amorphous phase of InGaZnO$_{4}$ (3 K/ps quench), O atom (bonded to 1 In, 1 Ga and 1 Zn; 3.75 Å from the defect) at an O vacancy (charge +2; the missing O was bonded to 2 In, 1 Ga and 1 Zn; nearest metals In at 2.3 Å, Zn at 2.4 Å, In at 2.4 Å, Ga at 2.7 Å and Zn at 3.2 Å)
functional: r²SCAN
remark: such values missed their lab check; a learned potential made the glass; the sign means little, as η is near 1
¹⁷O NMR quadrupolar coupling parameter C_Q: 2.90 MHz
EFG asymmetry parameter η: 0.96